With revTPSS, we obtain for TiCrRu5Ir (Amm2) a density of states within about 0.4 eV of the Fermi level of 1.042 states/eV per atom. Calculations on ZnAu (P-3m1) (superlattice, 3/3 stacking) with HSE06 yield a density of states within about 0.4 eV of the Fermi level of 0.230 states/eV per atom. With OFR2, we obtain for ScTaN<sub>2</sub> (R3m) a density of states within about 0.2 eV of the Fermi level of 0.036 states/eV per atom. With HSE06, we obtain for MgBeZnSe<sub>3</sub> (P3m1) a calculated band gap of 3.22 eV. Calculations on TiB<sub>3</sub>N<sub>4</sub> (Pm) with PET-OMAD-S (machine-learned potential) yield a volume of 7.7 Å³/atom. Calculations on ZrCu<sub>2</sub>Sn (Fm-3m) with HSE06 yield a bulk modulus of 123 GPa. Calculations on PtCu5 (P4/mmm) with EAM (force field) (remark: doubtful: it relaxed to a cell whose proportions differ from the given one's by over 8%) yield a volume of 12.1 Å³/atom. With HSE06, we obtain for RbF<sub>2</sub> (I4/mmm) a density of states within about 0.2 eV of the Fermi level of 1.271 states/eV per atom and a mean Fermi velocity of 1.341 10⁵ m/s. Calculations on BeCdSeTe (I2<sub>1</sub>2<sub>1</sub>2<sub>1</sub>) with PBEsol yield a bulk modulus of 56 GPa. With PET-OMat-S (machine-learned potential), we obtain for ordered Pd<sub>2</sub>Si<sub>0.5</sub>Ge<sub>0.5</sub> (Imma) a transverse speed of sound in a polycrystal of 1.862 km/s and an elastic Debye temperature of 252.2 K. Calculations on NiPtF<sub>6</sub> (R-3) (-0.75% (10-10) biaxial strain) with SevenNet-0 (machine-learned potential) (remark: without LO-TO splitting) yield a top optical phonon of 581 cm-1. With r²SCAN, we obtain for RuTaO4 (I41md) (remark: without LO-TO splitting) a top optical phonon of 803 cm-1.